Simulation summary

| Compound | System | Theory | Remark | Quadrupole coupling C_Q of ⁷¹Ga [MHz] |
|---|---|---|---|---|
| low-density a-InGaZnO₄ (ρ = 5.53 g/cm³) | Ga atom (bonded to 4 O; 3.87 Å from the defect) at an O vacancy holding one H (charge +1; as H on metal; the missing O was bonded to 1 In, 1 Ga and 1 Zn; nearest metals Zn at 1.9 Å, In at 2.1 Å, Ga at 2.7 Å, Zn at 3.4 Å and Zn at 3.4 Å) | HSE06 on r2SCAN geometries | such values missed their lab check; a learned potential made the glass; includes a lasting rearrangement of the glass | 17.3 |